Calculated properties

- aqueous-phase ligand substitution [Pt(H2O)4]²⁺ + C2H4NO2⁻ → [Pt(C2H4NO2)(H2O)2]⁺ + 2 H2O, ligand, in any protonation state: glycinate: ωB97M-V/SMD//B3LYP-D4 with no outer waters (remark: this method missed its lab check; the method's mean absolute error on like measurements is 8.1 log units) log10 of the binding constant at 25 °C 30.6, standard Gibbs energy of reaction at 25 °C -174.4 kJ/mol
- the aqueous equilibrium [MnF3(H2O)3] + F⁻ ⇌ [MnF4(H2O)2]⁻ + H2O: LC-ωPBE-D3(BJ)/SMD//B3LYP-D4 with no outer waters (remark: the same calculation in ωB97M-V/SMD missed its lab check; the method's mean absolute error on like measurements is 8.8 log units) log10 of the binding constant at 25 °C 14.5
- aqueous complexation reaction [Ga(H2O)6]³⁺ + CO3²⁻ = [Ga(HCO3)(OH)(H2O)4]⁺ + H2O, ligand, in any protonation state: carbonate: r²SCAN-D4/SMD//B3LYP-D4 with no outer waters (remark: the same calculation in ωB97M-V/SMD missed its lab check; the method's mean absolute error on like measurements is 8.8 log units) log10 of the binding constant at 25 °C 32.0
- the aqueous equilibrium [FeCl5(H2O)]²⁻ + Cl⁻ ⇌ [FeCl6]³⁻ + H2O: ωB97M-V/C-PCM//B3LYP-D4 with no outer waters (remark: the same calculation in ωB97M-V/SMD missed its lab check) log10 of the binding constant at 25 °C -2.6